Calculated properties

amorphous InGaZnO4 quenched at 270 K/ps, Ga atom (neighbours O at 1.81, 1.82, 1.84 and 1.93 Å; nearest metal Ga at 2.90 Å; 2.45 Å from the defect) at interstitial H (charge +1; as a hydroxyl; nearest metals Ga at 2.5 Å, Zn at 2.5 Å, Ga at 2.7 Å, Ga at 3.4 Å and In at 3.4 Å) by r2SCAN (remark: not checked against measurements; a learned potential made the glass; without the cell's charged background, about 0.2 eV higher per unit of positive charge; with the core hole its sign may differ) -> initial-state Ga 1s binding-energy shift (relative to its element's mean in the defect-free film) 0.47 eV, initial-state Ga 1s binding-energy shift (relative to the same atom without the defect) 0.69 eV
amorphous multicomponent oxide with In, Ga and Zn cations in a mole ratio of 1:1:2, Zn atom (bonded to 4 O; 3.26 Å from the defect) at interstitial H (charge -1; as H on metal; nearest metals In at 1.8 Å, In at 1.9 Å, Zn at 2.2 Å, Zn at 2.9 Å and Zn at 3.2 Å) by r2SCAN (remark: such values missed their lab check; a learned potential made the glass; usually not the lowest form at this charge; includes a lasting rearrangement of the glass) -> quadrupole coupling C_Q of ⁶⁷Zn 20.0 MHz, field-gradient asymmetry η 0.65
an O vacancy with added F near the interface of amorphous SiO2 on amorphous InGaZnO4 (model 2), 2.1 Å into the amorphous InGaZnO4 from interface 2 by HSE06 (remark: one site in one model; shallow levels aren't counted) -> stable charge across the gap of amorphous InGaZnO4 1 e
h-boron nitride, interstitial H atom (H_i), C_3v-like configuration, net charge 0, electron spin 1/2, measured cell parameters by r²SCAN on HSE06 geometries (remark: this charge is never the stable one) -> net spin on all the B atoms 0.07 electrons, net spin on all the H atoms 0.42 electrons, net spin on all the N atoms 0.50 electrons
gaseous HfCl2(NH2)2⁻, doublet, anion of: diamidodichlorohafnium by ωB97X-D3(BJ) -> zero-point energy 1.382 eV
a free-standing (101) film of 8 cation layers cut from polar orthorhombic (Pca21) HfO2, polar axis c, with 1 × (O replaced by N on the positive face and O replaced by F on the negative face) per 36 Å² cell by r²SCAN+rVV10 (remark: not checked against measurements) -> polar displacement in the film's middle as a share of the bulk's (along the bulk's direction) 98 %, polar displacement of the cations relative to the anions in the film's middle (in-plane magnitude) 0.185 Å, polar displacement of the cations relative to the anions in the film's middle (toward the positive face) 0.212 Å
an extra In atom in porous organosilicate glass (SiCOH) with two methyl groups to three Si, Fermi level at mid-gap by r2SCAN (remark: not checked against measurements; the glass is a bond-switching model) -> most stable charge state 1 e
dissociative electron attachment to gas-phase MoCl(OH) forming OH⁻ and MoCl by ωB97M-V//ωB97X-D3(BJ) (remark: not checked against measurements) -> thermochemical threshold energy at 0 K 2.33 eV
slab model of the orthorhombic Pbcn ZrO2 (100) surface (free-standing, 6 cation layers), orientation given in the axes of a 5.0 × 5.6 × 5.2 Å cell, both faces clean by r²SCAN+rVV10 (remark: not checked against measurements; the Pbcn crystal isn't quite a minimum; it may have no barrier to the lower form; only metastable) -> effective coordination number in cation layer 1 (counted from the face with the higher vacuum level) 4.7, effective coordination number in cation layer 2 (counted from the face with the higher vacuum level) 5.7, effective coordination number in cation layer 3 (counted from the face with the higher vacuum level) 6.0, effective coordination number in cation layer 4 (counted from the face with the higher vacuum level) 6.0, effective coordination number in cation layer 5 (counted from the face with the higher vacuum level) 6.5, effective coordination number in cation layer 6 (counted from the face with the higher vacuum level) 4.8
non-crystalline Ga2O3, Ga atom (neighbours O at 1.88, 1.91, 1.94, 1.95 and 1.96 Å; nearest metal Ga at 2.83 Å; 2.47 Å from the defect) at interstitial H (charge +1; as a hydroxyl; nearest metals Ga at 2.4 Å, Ga at 2.5 Å, Ga at 3.0 Å, Ga at 3.3 Å and Ga at 3.4 Å) by r2SCAN (remark: not checked against measurements; a learned potential made the glass; without the cell's charged background, about 0.2 eV higher per unit of positive charge; with the core hole its sign may differ) -> initial-state Ga 1s binding-energy shift (relative to its element's mean in the defect-free film) 0.33 eV, initial-state Ga 1s binding-energy shift (relative to the same atom without the defect) 0.47 eV
an adlayer of atomic Br on Al-terminated γ-TiAl(110), 1.37 nm² cell by optB88-vdW//rev-vdW-DF2 (remark: not checked against measurements; the surface itself rearranges) -> mean formation energy per adsorbate (4.4 per nm², against Br2(g)) -1.96 eV, mean formation energy per adsorbate (5.8 per nm², against Br2(g)) -1.97 eV, mean formation energy per adsorbate (7.3 per nm², against Br2(g)) -1.96 eV
tantalum at the coincidence-lattice interface of rhodium (111) with the oxygen-terminated (0001) face of α-quartz SiO2, solute occupying the most compressed Rh site, one per 0.81 nm², surface cells matched 13:4, rotated by 13.9°, SiO2 strained -1.5% and -1.5% by r2SCAN (remark: not checked against measurements; an idealized interface, with no sites tried inside the SiO2) -> segregation energy from a substitutional site in bulk Rh (negative if bound) -1.88 eV
the reaction SiH3N(CH3)2* → SiH2N(CH3)2* + H* on Si-terminated HfSi(210) (axes b < c < a) by rev-vdW-DF2 (remark: not checked against measurements) -> reaction energy (each species adsorbed separately) -0.23 eV
dissociation of adsorbed SiClI3 into SiI3* and Cl* on Si-terminated t-MoSi2(112) (tetragonal) by rev-vdW-DF2 (remark: the barrier may be far too high, as the path may not begin at the reactant's lowest pose; DFT didn't follow the whole path; an earlier saddle may be higher) -> Cl-Si distance in the transition state (breaking bond) 3.03 Å, magnitude of the transition state's imaginary frequency (rigid slab) 19 cm-1, net Bader charge on the adsorbate in the transition state -1.11 e, zero-point correction to the forward barrier 0.00 eV
the product complex of the gas-phase reaction MoO2Br2 + Si(NH2)3 → MoO2Br + SiBr(NH2)3, doublet; second reactant: a molecular model of a K centre, which is a threefold Si with an unpaired electron; surface modeled: silicon nitride by PW6B95-D3(BJ)//ωB97X-D3(BJ) (remark: not checked against measurements) -> enthalpy at 298 K relative to the separated reactants -225.6 kJ/mol
a-Ta2O5 slab with 4.7 surface OH per nm², tetrakis(dimethylamido)hafnium adsorbed on a full inhibitor layer of acetic acid (bound by AcOH + OH* → C2H3O2* + H2O; 3.9 per nm²), surface cell area 1.27 nm², p = 10 Pa by transition-state theory on r²SCAN+rVV10 (remark: not checked against measurements; one patch of a glass that a learned potential made; the slab has a lower form; with estimated vibrations) -> log10 of the equilibrium fractional coverage by the intact molecule, ignoring reactions (250 °C) -10.8
Be_Al substitutional defect at the 180° DW on (10-10) in wz-AlN, inversion domain boundary of zigzag IDB* type, charge state -1, wall area per defect 185 Å², wall advancing as a flat plane by HSE06 on r²SCAN+rVV10 geometries (remark: not checked against measurements; uncorrected for its images' field, which can attract the wall) -> barrier for the wall to step through the defect (easier direction) 5.352 eV, barrier for the wall to step through the defect (harder direction) 5.546 eV, highest overall climb for the wall to pass the defect (easier direction) 6.106 eV, highest overall climb for the wall to pass the defect (harder direction) 6.106 eV
α-cristobalite SiO2(101) with single silanols (one OH per surface Si) at 4.9 per nm², reaction O-H* + SiPh(OMe)3 → O-Si(OMe)3* + C6H6 (first ligand exchange), 1.63 nm² slab cell by HSE06-D3(BJ)//r²SCAN+rVV10 (remark: r2SCAN+rVV10 missed its lab check on barriers) -> activation barrier (from the adsorbed state) 1.79 eV, transition-state energy (relative to the separated reactants) 0.60 eV, reverse barrier (from the adsorbed products) 2.86 eV, overall barrier (largest rise from any state to a later one, desorption included) 1.79 eV
dissociative electron attachment to gas-phase Re(OH)3 forming OH⁻ and Re(OH)2 by PBE0-D3(BJ)//ωB97X-D3(BJ) (remark: not checked against measurements; includes a large, rough spin-orbit shift; a ground state's spin is unsure) -> thermochemical threshold energy at 0 K 2.53 eV
homoatomic Ir adatoms on the iridium (211) surface, simulation cell of 1.09 nm² in the surface plane by rev-vdW-DF2 (remark: lies above a mixture of thinner and denser layers in rev-vdW-DF2) -> work function (14.6 per nm²) 5.45 eV, mean Bader charge per adsorbate (14.6 per nm²) -0.04 e
polar o-HfO2 co-doped with cation-site Nb (6.25%) and anion-site N (3.12%), 0 GPa, one Hf30Nb2O62N2 quasirandom supercell, spatially uniform +P to −P switching, cross-plane oxygen motion through Pbcm by LDA (remark: the same calculation in r2SCAN+rVV10 missed its lab check; real films switch at far lower fields) -> intrinsic coercive field from the path's steepest slope (forward) 18.7 MV/cm, intrinsic coercive field from the path's steepest slope (backward) 18.8 MV/cm
silicon (Si), substitutional Co dopant (CoSi), charge state q = 0, spin S = 1/2, defect density 1×10²⁰ cm⁻³ by PBEsol (partly with r²SCAN force constants) + T-matrix and Boltzmann transport (remark: the same calculation in r2SCAN missed its lab check; leaves out scattering by the defect's spin or reorientation; rough, as its electronic state depends on the k-points) -> lattice thermal conductivity at 300 K (with only the defect's mass change) 99.3 W/(m K), lattice thermal conductivity at 300 K (with only the defect's force-constant change) 45.2 W/(m K)
RuCl(CO)2(a) → Ru(CO)2(a) + Cl(a) on the (110) face of CsCl-prototype RuSi terminated by both Ru and Si by harmonic transition-state theory on RPBE//rev-vdW-DF2 (remark: the saddle is mainly another motion than the bond's breaking) -> log10 of the forward rate constant in s⁻¹ (200 °C) 8.8, log10 of the forward rate constant in s⁻¹ (300 °C) 9.5, log10 of the forward rate constant in s⁻¹ (400 °C) 10.0, log10 of the backward rate constant in s⁻¹ (300 °C, per site at unit coverages) 11.9
oxygen vacancy in amorphous indium–gallium–zinc oxide (In:Ga:Zn atomic ratio 4:1:1), mean across samples, EF at CBM, reservoir ½O2 by HISS (remark: a learned potential made the glass; not checked against measurements) -> formation energy at the most stable site (charge +2) 2.32 eV, formation energy at the most stable site (charge 0) 2.81 eV